DFT results

GaAl7N8 [Cm, no. 8], Ar_i defect, an ordered alloy by r²SCAN with HSE06 band edges (remark: the carriers may be the host's own; a lower state may be missing; the guest may have taken a host atom's site; a charge may not be stable; an unsure finite-size correction; the host's gap may be too narrow) → (3+/4+) level relative to the valence band maximum 0.15 eV, (3+/4+) level's depth below the conduction band minimum 5.07 eV